DFT results

Task: estimate the r2SCAN meta-GGA result for a Ga atom (bonded to 5 O; to 6 O without the defect; 2.45 Å from the defect) at an O vacancy holding two H (charge +2; as one H on metal and a hydroxyl; the missing O was bonded to 1 In, 1 Ga and 2 Zn; nearest metals In at 1.8 Å, Zn at 2.0 Å, Zn at 2.2 Å, Ga at 2.4 Å and Zn at 3.6 Å) in a-In–Ga–Zn–O with cation ratio In:Ga:Zn = 2:1:1 (remark: not checked against measurements; a learned potential made the glass; without the cell's charged background, about 0.2 eV higher per unit of positive charge; with the core hole its sign may differ).
Answer: initial-state Ga 1s core-level binding energy shift relative to the Ga average in the defect-free film 0.51 eV and initial-state ΔBE(Ga 1s) vs. the same atom without the defect 0.45 eV

Q: What does r2SCAN meta-GGA give for a Ga atom (bonded to 5 O; to 4 O without the defect; 2.47 Å from the defect) at interstitial H (charge +1; as a hydroxyl; nearest metals Ga at 2.3 Å, Ga at 2.5 Å, In at 3.2 Å, Ga at 3.4 Å and In at 3.5 Å) in amorphous InGaZnO₄ cooled from the melt at 270 K/ps (remark: not checked against measurements; a learned potential made the glass; includes a lasting rearrangement of the glass; without the cell's charged background, about 0.2 eV higher per unit of positive charge; with the core hole its sign may differ)?
A: The initial-state Ga 1s core-level binding energy shift relative to the Ga average in the defect-free film is 0.07 eV and the initial-state ΔBE(Ga 1s) vs. the same atom without the defect is 0.23 eV.

Q: What does r2SCAN meta-GGA give for a Ga atom (bonded to 4 O; 3.51 Å from the defect) at interstitial H (charge -1; as H on metal; nearest metals Zn at 1.6 Å, Zn at 1.7 Å, Zn at 2.9 Å, Ga at 3.0 Å and Zn at 3.2 Å) in amorphous Ga-Zn oxide (Ga:Zn = 1:2) (remark: not checked against measurements; a learned potential made the glass; usually not the lowest form at this charge; without the cell's charged background, about 0.2 eV higher per unit of positive charge; with the core hole its sign may differ)?
A: The initial-state Ga 1s core-level binding energy shift relative to the Ga average in the defect-free film is 0.23 eV and the initial-state ΔBE(Ga 1s) vs. the same atom without the defect is 0.20 eV.

Q: What does r2SCAN meta-GGA give for a Ga atom (neighbours O at 1.81, 1.82 and 1.86 Å; H at 1.58 Å; nearest metal Ga at 2.88 Å; 1.58 Å from the defect) at an O vacancy holding one H (charge -1; as H on metal; the missing O was bonded to 3 In and 1 Ga; nearest metals In at 2.0 Å, Ga at 2.1 Å, In at 2.2 Å, In at 2.4 Å and Ga at 3.2 Å) in amorphous In-Ga oxide (In:Ga = 1:1) (remark: not checked against measurements; a learned potential made the glass; it may ionize in a larger cell; metals trap two of the electrons, and in HSE06 such forms are almost never as stable as charge +1; without the cell's charged background, about 0.2 eV higher per unit of positive charge; with the core hole its sign may differ)?
A: The initial-state Ga 1s core-level binding energy shift relative to the Ga average in the defect-free film is 0.16 eV and the initial-state ΔBE(Ga 1s) vs. the same atom without the defect is -0.12 eV.

Task: estimate the r2SCAN meta-GGA result for a Ga atom (bonded to 4 O; 3.59 Å from the defect) at an O vacancy holding two H (charge 0; as two H on metals; the missing O was bonded to 3 Ga; nearest metals Ga at 2.0 Å, Ga at 2.0 Å, Ga at 2.5 Å, Ga at 3.2 Å and Ga at 3.6 Å) in amorphous In-Ga oxide (In:Ga = 1:5) (remark: not checked against measurements; a learned potential made the glass; with the core hole its sign may differ).
Answer: initial-state Ga 1s core-level binding energy shift relative to the Ga average in the defect-free film -0.21 eV and initial-state ΔBE(Ga 1s) vs. the same atom without the defect -0.14 eV

Q: What does r2SCAN meta-GGA give for a Ga atom (neighbours O at 1.88, 1.91, 1.92 and 1.99 Å; H at 1.72 Å; nearest metal In at 3.05 Å; 1.72 Å from the defect) at an O vacancy holding two H (charge 0; as two H on metals; the missing O was bonded to 2 In, 1 Ga and 1 Zn; nearest metals Ga at 2.0 Å, In at 2.4 Å, Zn at 2.4 Å, In at 2.5 Å and In at 3.2 Å) in a-In–Ga–Zn–O with cation ratio In:Ga:Zn = 4:1:1 (remark: not checked against measurements; a learned potential made the glass; with the core hole its sign may differ)?
A: The initial-state Ga 1s core-level binding energy shift relative to the Ga average in the defect-free film is 0.02 eV and the initial-state ΔBE(Ga 1s) vs. the same atom without the defect is 0.14 eV.

Task: estimate the r2SCAN meta-GGA result for a Ga atom (bonded to 5 O; to 6 O without the defect; 2.15 Å from the defect) at an O vacancy (charge +2; the missing O was bonded to 2 In, 1 Ga and 1 Zn; nearest metals In at 2.1 Å, Ga at 2.2 Å, Zn at 2.5 Å, Zn at 3.6 Å and In at 3.6 Å) in a-In–Ga–Zn–O with cation ratio In:Ga:Zn = 1:3:2 (remark: not checked against measurements; a learned potential made the glass; without the cell's charged background, about 0.2 eV higher per unit of positive charge; with the core hole its sign may differ).
Answer: initial-state Ga 1s core-level binding energy shift relative to the Ga average in the defect-free film -0.02 eV and initial-state ΔBE(Ga 1s) vs. the same atom without the defect 0.42 eV

Q: What does r2SCAN meta-GGA give for a Ga atom (bonded to 5 O; 2.57 Å from the defect) at interstitial H (charge +1; as a hydroxyl; nearest metals In at 2.4 Å, Ga at 2.6 Å, In at 2.7 Å, In at 2.9 Å and Ga at 3.2 Å) in amorphous InGaO_x (In/Ga = 3/1) (remark: not checked against measurements; a learned potential made the glass; without the cell's charged background, about 0.2 eV higher per unit of positive charge; with the core hole its sign may differ)?
A: The initial-state Ga 1s core-level binding energy shift relative to the Ga average in the defect-free film is 0.54 eV and the initial-state ΔBE(Ga 1s) vs. the same atom without the defect is 0.29 eV.

Q: What does r2SCAN meta-GGA give for a Ga atom (neighbours O at 1.85, 1.86, 1.91 and 1.92 Å; nearest metal Ga at 3.18 Å; 2.85 Å from the defect) at an O vacancy (charge +2; the missing O was bonded to 2 Ga and 1 Zn; nearest metals Ga at 2.0 Å, Zn at 2.4 Å, Ga at 2.9 Å, Ga at 3.0 Å and Ga at 3.1 Å) in amorphous GaZnO_x (Ga/Zn = 5/1) (remark: not checked against measurements; a learned potential made the glass; includes a lasting rearrangement of the glass; without the cell's charged background, about 0.2 eV higher per unit of positive charge; with the core hole its sign may differ)?
A: The initial-state Ga 1s core-level binding energy shift relative to the Ga average in the defect-free film is 0.82 eV and the initial-state ΔBE(Ga 1s) vs. the same atom without the defect is 0.53 eV.

Q: What does r2SCAN meta-GGA give for a Ga atom (neighbours O at 1.89, 1.90, 1.90 and 2.00 Å; H at 1.69 Å; nearest metal Ga at 2.87 Å; 1.69 Å from the defect) at an O vacancy holding one H (charge -1; as H on metal; the missing O was bonded to 1 In and 2 Ga; nearest metals Ga at 2.0 Å, In at 2.1 Å, Ga at 2.2 Å, Ga at 2.6 Å and Ga at 3.4 Å) in a-In–Ga–Zn–O with cation ratio In:Ga:Zn = 2:3:1 (remark: not checked against measurements; a learned potential made the glass; it may ionize in a larger cell; metals trap two of the electrons, and in HSE06 such forms are almost never as stable as charge +1; without the cell's charged background, about 0.2 eV higher per unit of positive charge; with the core hole its sign may differ)?
A: The initial-state Ga 1s core-level binding energy shift relative to the Ga average in the defect-free film is 0.01 eV and the initial-state ΔBE(Ga 1s) vs. the same atom without the defect is 0.48 eV.

Task: estimate the r2SCAN meta-GGA result for a Ga atom (bonded to 4 O; 2.49 Å from the defect) at interstitial H (charge -1; as a hydroxyl; nearest metals Zn at 2.4 Å, Ga at 2.5 Å, Ga at 2.6 Å, In at 2.8 Å and Ga at 2.8 Å) in a-In–Ga–Zn–O with cation ratio In:Ga:Zn = 2:1:2 (remark: not checked against measurements; a learned potential made the glass; the structure isn't a minimum in HSE06; it may ionize in a larger cell; metals trap two of the electrons, and in HSE06 such forms are almost never as stable as charge +1; includes a lasting rearrangement of the glass; without the cell's charged background, about 0.2 eV higher per unit of positive charge; with the core hole its sign may differ).
Answer: initial-state Ga 1s core-level binding energy shift relative to the Ga average in the defect-free film -0.17 eV and initial-state ΔBE(Ga 1s) vs. the same atom without the defect 0.09 eV

Task: estimate the r2SCAN meta-GGA result for a Ga atom (bonded to 4 O; 3.90 Å from the defect) at interstitial H (charge -1; as a hydroxyl; nearest metals In at 2.6 Å, In at 2.8 Å, In at 2.9 Å, Ga at 3.0 Å and In at 3.1 Å) in a-In–Ga–Zn–O with cation ratio In:Ga:Zn = 2:2:1 (remark: not checked against measurements; a learned potential made the glass; the structure isn't a minimum in HSE06; metals trap two of the electrons, and in HSE06 such forms are almost never as stable as charge +1; includes a lasting rearrangement of the glass; without the cell's charged background, about 0.2 eV higher per unit of positive charge; with the core hole its sign may differ).
Answer: initial-state Ga 1s core-level binding energy shift relative to the Ga average in the defect-free film 0.01 eV and initial-state ΔBE(Ga 1s) vs. the same atom without the defect 0.14 eV

Task: estimate the r2SCAN meta-GGA result for a Ga atom (bonded to 4 O; 3.09 Å from the defect) at an O vacancy (charge +2; the missing O was bonded to 2 In and 1 Ga; nearest metals In at 2.2 Å, In at 2.5 Å, Ga at 3.0 Å, Ga at 3.1 Å and In at 3.3 Å) in a-In–Ga–Zn–O with cation ratio In:Ga:Zn = 3:1:2 (remark: not checked against measurements; a learned potential made the glass; includes a lasting rearrangement of the glass; without the cell's charged background, about 0.2 eV higher per unit of positive charge; with the core hole its sign may differ).
Answer: initial-state Ga 1s core-level binding energy shift relative to the Ga average in the defect-free film -0.04 eV and initial-state ΔBE(Ga 1s) vs. the same atom without the defect 0.18 eV

Q: What does r2SCAN meta-GGA give for a Ga atom (bonded to 5 O; to 6 O without the defect; 2.30 Å from the defect) at an O vacancy (charge 0; the missing O was bonded to 1 In and 2 Ga; nearest metals Ga at 2.0 Å, In at 2.1 Å, Ga at 2.3 Å, In at 2.4 Å and In at 3.2 Å) in amorphous InGaO_x (In/Ga = 2/1) (remark: not checked against measurements; a learned potential made the glass; with the core hole its sign may differ)?
A: The initial-state Ga 1s core-level binding energy shift relative to the Ga average in the defect-free film is 0.36 eV and the initial-state ΔBE(Ga 1s) vs. the same atom without the defect is 0.48 eV.

Task: estimate the r2SCAN meta-GGA result for a Ga atom (bonded to 5 O; to 4 O without the defect; 3.41 Å from the defect) at an O vacancy holding two H (charge 0; as two H on metals; the missing O was bonded to 3 Ga; nearest metals Ga at 1.6 Å, Ga at 1.8 Å, Ga at 2.7 Å, Ga at 2.8 Å and Ga at 3.4 Å) in amorphous-phase Ga₂O₃ (remark: not checked against measurements; a learned potential made the glass; with the core hole its sign may differ).
Answer: initial-state Ga 1s core-level binding energy shift relative to the Ga average in the defect-free film -0.30 eV and initial-state ΔBE(Ga 1s) vs. the same atom without the defect -0.14 eV

Q: What does r2SCAN meta-GGA give for a Ga atom (bonded to 5 O; 3.55 Å from the defect) at interstitial H (charge -1; as a hydroxyl; nearest metals Zn at 2.4 Å, Zn at 2.5 Å, Zn at 2.6 Å, Zn at 2.8 Å and Ga at 2.8 Å) in amorphous Ga-Zn oxide (Ga:Zn = 2:1) (remark: not checked against measurements; a learned potential made the glass; metals trap two of the electrons, and in HSE06 such forms are almost never as stable as charge +1; includes a lasting rearrangement of the glass; without the cell's charged background, about 0.2 eV higher per unit of positive charge; with the core hole its sign may differ)?
A: The initial-state Ga 1s core-level binding energy shift relative to the Ga average in the defect-free film is -0.53 eV and the initial-state ΔBE(Ga 1s) vs. the same atom without the defect is -0.10 eV.

Q: What does r2SCAN meta-GGA give for a Ga atom (bonded to 4 O; 2.68 Å from the defect) at an O vacancy holding one H (charge +1; as H on metal; the missing O was bonded to 1 In, 1 Ga and 2 Zn; nearest metals In at 2.0 Å, Zn at 2.3 Å, Zn at 2.4 Å, Ga at 2.7 Å and Zn at 3.5 Å) in a-In–Ga–Zn–O with cation ratio In:Ga:Zn = 1:1:2 (remark: not checked against measurements; a learned potential made the glass; includes a lasting rearrangement of the glass; without the cell's charged background, about 0.2 eV higher per unit of positive charge; with the core hole its sign may differ)?
A: The initial-state Ga 1s core-level binding energy shift relative to the Ga average in the defect-free film is 0.16 eV and the initial-state ΔBE(Ga 1s) vs. the same atom without the defect is -0.22 eV.

Q: What does r2SCAN meta-GGA give for a Ga atom (bonded to 4 O; 3.25 Å from the defect) at an O vacancy holding one H (charge -1; as H on metal; the missing O was bonded to 1 In, 1 Ga and 1 Zn; nearest metals Ga at 2.1 Å, Zn at 2.3 Å, Zn at 3.1 Å, In at 3.4 Å and Zn at 3.5 Å) in a-In–Ga–Zn–O with cation ratio In:Ga:Zn = 1:3:6 (remark: not checked against measurements; a learned potential made the glass; it may ionize in a larger cell; metals trap two of the electrons, and in HSE06 such forms are almost never as stable as charge +1; without the cell's charged background, about 0.2 eV higher per unit of positive charge; with the core hole its sign may differ)?
A: The initial-state Ga 1s core-level binding energy shift relative to the Ga average in the defect-free film is -0.53 eV and the initial-state ΔBE(Ga 1s) vs. the same atom without the defect is -0.04 eV.

Q: What does r2SCAN meta-GGA give for a Ga atom (bonded to 4 O; 3.38 Å from the defect) at an O vacancy (charge 0; the missing O was bonded to 1 In and 2 Ga; nearest metals Ga at 1.3 Å, Ga at 1.7 Å, In at 2.5 Å, Ga at 3.1 Å and Ga at 3.4 Å) in a-In–Ga–Zn–O with cation ratio In:Ga:Zn = 1:4:1 (remark: not checked against measurements; a learned potential made the glass; with the core hole its sign may differ)?
A: The initial-state Ga 1s core-level binding energy shift relative to the Ga average in the defect-free film is -0.03 eV and the initial-state ΔBE(Ga 1s) vs. the same atom without the defect is 0.07 eV.